DFT results

InFeB₂O₆ in R3̄, +1% uniaxial strain parallel to [112̄0]
functional: PBEsol
remark: not the ground state
lowest optical phonon at the zone centre (negative if imaginary): 169.6 cm⁻¹

Hf₂Ru in P4/mmm
functional: HISS
volume: 19 Å³ per atom

ScSbS2 in P1
functional: PBEsol
remark: without LO-TO splitting
highest zone-center phonon: 340 cm⁻¹

LiIn₃As₂Te₂ in P4̄m2
functional: r2SCAN
volume: 31 Å³ per atom

KTlO₂ in P3̄m1
functional: SCAN0
computed smallest direct gap: 3.035 eV

Rb₂TlInO₄ in P2/m, (010) plane strained biaxially by -1%
functional: TM
computed smallest direct gap: 1.541 eV

WAlS₄ in Cmmm
functional: PBEsol
density of states within about 0.4 eV of the Fermi level: 0.526 states/eV per atom

HgNi in Pm3̄m
functional: rev-vdW-DF2
computed band gap: 0.0 eV

Al₂Se₂Te in I4₁md, -1.5% uniaxial strain parallel to [100]
functional: PBEsol
remark: without LO-TO splitting
highest zone-center phonon: 429 cm⁻¹

Na₂SnZrS₄ in P2/m
functional: HSE06
computed smallest direct gap: 0.486 eV

PbGe₂Si₅ in I4̄2m
functional: PET-OMAD-S (machine-learned potential)
formation energy: 0.1 eV per atom

Cu₂CdSiSeTe₃ in Cm, -2% uniaxial strain parallel to [100]
functional: r2SCAN
volume: 26 Å³ per atom

Mg₆NiPtPd₄ in I4/mmm, +1.6% strain along the [001] axis, no transverse cell relaxation
functional: r2SCAN
remark: without LO-TO splitting
highest zone-center phonon: 323 cm⁻¹

InSbO2 in P63/mmc
functional: PBEsol
formation energy: -1.2 eV per atom

TiTeHI in R3m
functional: PBE0
computed band gap: 2.2 eV

Ta₈Hg in I4/mmm
functional: HSE12s
density of states within about 0.2 eV of the Fermi level: 0.634 states/eV per atom